Computed values

Compound & Functional & Remark & Result \\
\hline
V2AlC(0001) on top of LiO(11-20) & r²SCAN+rVV10 & - & minimum interfacial distance 1.94 Å; dipole-induced potential shift at the interface 1.52 eV \\
MgAl2O4(110)/Cu3NbSe4(110) junction & r²SCAN+rVV10 with HSE06 band edges & - & valence-band edge of MgAl2O4 above that of Cu3NbSe4 -2.00 eV; conduction-band edge of MgAl2O4 above that of Cu3NbSe4 3.12 eV \\
RuAl(110) on top of tetragonal MoO2(101), fit 2 & r²SCAN+rVV10 & - & work of interfacial separation 2.83 J/m^2; minimum interfacial distance 1.90 Å \\
Cu(001) on a MgF2(110) substrate & r²SCAN+rVV10 with HSE06 band edges & - & Schottky barrier height for electrons 2.79 eV \\
AlTaO4(010) on top of B(10-11) & r²SCAN+rVV10 & - & minimum interfacial distance 1.44 Å \\
AlHoO3/GaN & dielectric-dependent PBE0 & a learned potential made the glass; 4f levels left out & calculated E_g (insulator) 6.37 eV \\
Ce(001) on LiYF4(101) (scheelite structure) & r²SCAN+rVV10 & - & interfacial distance 1.93 Å \\
PbS(100) on top of K2UO4(001) & r²SCAN+rVV10 & - & work of interfacial separation 0.534 J/m^2; minimum interfacial distance 2.90 Å; dipole-induced potential shift at the interface 1.58 eV \\
rhombohedral MoS2(0001) on top of SiSe2(100) & r²SCAN+rVV10 & - & work of interfacial separation 0.155 J/m^2; minimum interfacial distance 3.39 Å; dipole-induced potential shift at the interface 0.129 eV \\
R-3 La4Ti3O12(0001) on R-3c LaAlO3(0001) & r²SCAN+rVV10 & - & work of interfacial separation 1.62 J/m^2; minimum interfacial distance 2.33 Å; dipole-induced potential shift at the interface -0.735 eV \\
Pmc21 AlGaN2(010) [wurtzite (10-10)] on P-3m1 CaZn2P2(10-11) & r²SCAN+rVV10 with HSE06 band edges & - & valence-band edge of AlGaN2 above that of CaZn2P2 -1.99 eV; conduction-band edge of AlGaN2 above that of CaZn2P2 0.903 eV \\
CuTe(001) contact on AlAs(110) & r²SCAN+rVV10 with HSE06 band edges & this method failed a lab check: a barrier's change between two metals on one substrate & Schottky barrier height for electrons 1.45 eV; Schottky barrier height for holes 0.531 eV \\
Fm-3m ScS(100) on Fm-3m SrO(100) & r²SCAN+rVV10 & this method failed a lab check: work of separation & work of interfacial separation 1.24 J/m^2 \\
YNiSb(100)/Xe(100) junction, fit 4 & r²SCAN+rVV10 with HSE06 band edges & - & valence-band edge of YNiSb above that of Xe 5.62 eV; conduction-band edge of YNiSb above that of Xe -0.947 eV \\
vertical YOI/PtO2 heterostructure of monolayers & r²SCAN+rVV10 & - & interfacial binding energy (E_b) 13.4 meV Å⁻²; interlayer distance 3.19 Å; interface dipole (ID) -0.151 eV \\
fcc Co(100) on top of NiGe(001) & r²SCAN+rVV10 & - & work of interfacial separation 3.15 J/m^2; minimum interfacial distance 2.33 Å; CPD -0.120 eV \\